* tetragonal Mg$_{2}$CdAs$_{2}$ [I4$_{1}$/acd]: HSE06 computed E$_{g}$ 1.49 eV